First-principles data

We ran DFT-HSE06 on CoTiSi4(11-20) (R-3m) (9.0-Å-thick slab) and found that its DOS within ~0.2 eV of E_F is 0.357 states/eV per atom. When Cr3CN(110) (Cmcm) (7.9-Å-thick slab) is calculated with DFT-PBEsol, the DOS within ~0.2 eV of E_F is 0.990 states/eV per atom. When SnNb2Hf(010) (P21/m) (7.2-Å-thick slab) is calculated with r2SCAN+D3(BJ)+SOC, the DOS within ~0.2 eV of E_F is 1.149 states/eV per atom. When the (100) surface of UBiTe (P4/nmm) (6.5 Å film) is calculated with PBEsol+D4, the DOS within ~0.2 eV of E_F is 2.435 states/eV per atom, the spin polarisation near the Fermi level is 96.19 % and the largest atomic spin magnetic moment is 2.314 μB. When the (100) surface of Ti2Ni2Sn (P42/mnm) (6.7 Å film) is calculated with DFT (LDA), the DOS within ~0.2 eV of E_F is 0.915 states/eV per atom. When AgNbHf(001) (P4/nmm) (9.6-Å-thick slab) is calculated with GAM, the DOS within ~0.2 eV of E_F is 1.653 states/eV per atom. We ran DFT-PBEsol on a (001) surface slab of Ru6V5Mg (roughly 13 Å in thickness, a {110} face of the cubic parent, outermost ruthenium substituted with nickel) and found that its DOS within ~0.2 eV of E_F is 1.142 states/eV per atom, its spin polarisation near the Fermi level is 31.37 % and its largest atomic spin magnetic moment is 1.519 μB. When Zn5Pt6Mn(010) (Cmmm) (12.0-Å-thick slab) is calculated with DFT-HSE06 (remark: not the ground state), the DOS within ~0.2 eV of E_F is 0.209 states/eV per atom, the spin polarisation near the Fermi level is -8.71 % and the largest atomic spin magnetic moment is 4.274 μB. When a free-standing 2D crystal of Nb2PtSe6 (C2/m) (1 ML) is calculated with BEEF-vdW, the DOS within ~0.2 eV of E_F is 0.206 states/eV per atom. When ordered W0.5Mo0.5(100) (P4/nmm) (6.7-Å-thick slab) is calculated with HSE12s, the DOS within ~0.2 eV of E_F is 0.625 states/eV per atom. We ran HSE12+SOC on Pt2YMg (P4/mmm) and found that its DOS within ~0.2 eV of E_F is 0.189 states/eV per atom. We ran DFT-r2SCAN on CoTaZrSi2(100) (I-4m2) (3.8-Å-thick slab) and found that its DOS within ~0.2 eV of E_F is 0.653 states/eV per atom, its spin polarisation near the Fermi level is -11.91 % and its largest atomic spin magnetic moment is 1.256 μB. We ran DFT-HSE06 on Sn2Au2PdSb2 (C2/m) and found that its DOS within ~0.2 eV of E_F is 0.373 states/eV per atom. When RuMo2TiN4 (P-3m1) is calculated with GAM, the DOS within ~0.2 eV of E_F is 0.726 states/eV per atom. We ran DFT (LDA) on AgZr2Hf(110) (P4/mmm) (4.4-Å-thick slab) and found that its DOS within ~0.2 eV of E_F is 1.281 states/eV per atom. We ran DFT-HSE06 on Ni3Mo(10-10) (P63/mmc) (8.7-Å-thick slab) and found that its DOS within ~0.2 eV of E_F is 0.439 states/eV per atom. When half-Heusler PtTbSb(110) (4.6-Å-thick slab) is calculated with DFT-r2SCAN (remark: doubtful: the cell isn't fully relaxed), the DOS within ~0.2 eV of E_F is 1.920 states/eV per atom, the spin polarisation near the Fermi level is -89.99 % and the largest atomic spin magnetic moment is 5.850 μB. We ran r2SCAN-L on SnPd8Pt2(001) (C2/m) (17.8-Å-thick slab) and found that its DOS within ~0.2 eV of E_F is 1.343 states/eV per atom. We ran DFT (LDA) on In3Cu2Y3(10-10) (P-62m) (12.9-Å-thick slab) and found that its DOS within ~0.2 eV of E_F is 0.834 states/eV per atom. We ran DFT-r2SCAN on Ir2Hf2La(100) (I4/mmm) (6.7-Å-thick slab) and found that its DOS within ~0.2 eV of E_F is 0.966 states/eV per atom. When a sheet of VSiTe (P4/nmm) (2 layers) is calculated with HSE06+D3(BJ), the DOS within ~0.2 eV of E_F is 0.398 states/eV per atom. We ran vdW-DF-cx on RhZrSc4(110) (C2/m) (6.3-Å-thick slab) and found that its DOS within ~0.2 eV of E_F is 1.144 states/eV per atom. When Fe2BaSi2(100) (I4/mmm) (8.1-Å-thick slab) is calculated with DFT-r2SCAN, the DOS within ~0.2 eV of E_F is 0.480 states/eV per atom, the spin polarisation near the Fermi level is 5.79 % and the largest atomic spin magnetic moment is 2.435 μB. When AuCaAs(11-20) (P-6m2) (15.2-Å-thick slab) is calculated with DFT-PBEsol, the DOS within ~0.2 eV of E_F is 0.290 states/eV per atom. When Y2ScAg (P4/mmm) is calculated with r2SCAN+rVV10, the DOS within ~0.2 eV of E_F is 1.466 states/eV per atom and the average Fermi velocity is 2.335 10⁵ m/s. We ran DFT-r2SCAN on NiFe3Mn(11-20) (R3m) (7.3-Å-thick slab) and found that its DOS within ~0.2 eV of E_F is 0.724 states/eV per atom, its spin polarisation near the Fermi level is -49.79 % and its largest atomic spin magnetic moment is 3.821 μB. When the (11-20) surface of ScZrCu4Ga2 (P-6m2) (8.3 Å film) is calculated with DFT-PBEsol, the DOS within ~0.2 eV of E_F is 0.782 states/eV per atom. We ran WC on a (110) surface slab of ordered PdIn0.5Al0.5 (about 9 Å thick, with gallium in place of the outermost aluminum) (remark: doubtful) and found that its DOS within ~0.2 eV of E_F is 0.352 states/eV per atom. When Ga3Co4Mg(11-20) (R-3m) (8.1-Å-thick slab) is calculated with DFT-PBEsol, the DOS within ~0.2 eV of E_F is 1.194 states/eV per atom. We ran BEEF-vdW on SnZrScC (P-6m2) and found that its DOS within ~0.2 eV of E_F is 0.352 states/eV per atom. We ran DFT-r2SCAN on InPd2(001) (Pnma) (16.5-Å-thick slab) and found that its DOS within ~0.2 eV of E_F is 0.371 states/eV per atom. When Zn4Ca5Ge(110) (P4/mmm) (10.1-Å-thick slab) is calculated with DFT-r2SCAN, the DOS within ~0.2 eV of E_F is 0.675 states/eV per atom.